Calculated properties

Compound  Space group  Theory  Result
HfCoPt2  I4/mmm  DFT-r2SCAN  principal EFG component Vzz at the Hf site -8.80 ×10²¹ V/m²; magnitude of the Hf quadrupole coupling constant 717 MHz; frequency of the uppermost Hf NQR line 154 MHz
SrPtAgGa2  P4/nmm, no. 129  DFT-r2SCAN  principal EFG component Vzz at the Pt site -1.87 ×10²¹ V/m²; quadrupole asymmetry parameter for platinum 0.00
Hg2In2PaI6  C2/m, no. 12  r2SCAN+rVV10  principal EFG component Vzz at the Hg site -3.15 ×10²¹ V/m²; quadrupole asymmetry parameter for mercury 0.90; magnitude of the Hg quadrupole coupling constant 29.5 MHz; frequency of the uppermost Hg NQR line 16.6 MHz
Zr4IrCu  Cmmm  DFT-r2SCAN  principal EFG component Vzz at the Ir site -7.76 ×10²¹ V/m²; quadrupole asymmetry parameter for iridium 0.72; magnitude of the Ir quadrupole coupling constant 153 MHz; frequency of the uppermost Ir NQR line 82.9 MHz
La3RhGe  Pnma, no. 62  DFT-r2SCAN  principal EFG component Vzz at the Rh site -6.54 ×10²¹ V/m²; quadrupole asymmetry parameter for rhodium 0.82; principal EFG component Vzz at the Ge site -3.10 ×10²¹ V/m²; quadrupole asymmetry parameter for germanium 0.81; magnitude of the Ge quadrupole coupling constant 14.7 MHz; frequency of the uppermost Ge NQR line 2.32 MHz
Ni14PtSn  Amm2, no. 38  DFT-r2SCAN  principal EFG component Vzz at the Pt site -8.56 ×10²¹ V/m²; quadrupole asymmetry parameter for platinum 0.52
CaAu2Ga  Pnma  DFT-r2SCAN  principal EFG component Vzz at the Au site -24.6 ×10²¹ V/m²; quadrupole asymmetry parameter for gold 0.49
Zr6IrAu  I4/mmm, no. 139  DFT-r2SCAN  principal EFG component Vzz at the Ir site -16.8 ×10²¹ V/m²; quadrupole asymmetry parameter for iridium 0.00; magnitude of the Ir quadrupole coupling constant 332 MHz; frequency of the uppermost Ir NQR line 166 MHz; principal EFG component Vzz at the Au site -21.2 ×10²¹ V/m²; quadrupole asymmetry parameter for gold 0.00